Calculated properties

| compound | symmetry | functional | result |
|---|---|---|---|
| KBeMnTe3 | #63 | r2SCAN+rVV10 | density of states at the Fermi energy including spin-orbit interaction 0.44 per eV per atom |
| Ag3HfBr8 | #21 | r2SCAN+rVV10 | density of states at the Fermi energy including spin-orbit interaction 0.41 per eV per atom |
| TiTa3Mn8 | #156 | r2SCAN | density of states at the Fermi energy including spin-orbit interaction 0.74 per eV per atom; cohesive energy with SOC 4.52 eV per atom |
| AgAuSe | #4 | r2SCAN+rVV10 | density of states at the Fermi energy including spin-orbit interaction 0.015 per eV per atom |
| Ta2PdS5 | C2/m | r2SCAN | density of states at the Fermi energy including spin-orbit interaction 0.31 per eV per atom |
| HfMn4Ga | #216 | r2SCAN | density of states at the Fermi energy including spin-orbit interaction 0.57 per eV per atom |
| Ti6Ta2Nb | #72 | r2SCAN | density of states at the Fermi energy including spin-orbit interaction 0.97 per eV per atom; cohesive energy with SOC 5.39 eV per atom |
| PtAgAu | #12 | r2SCAN | density of states at the Fermi energy including spin-orbit interaction 0.43 per eV per atom |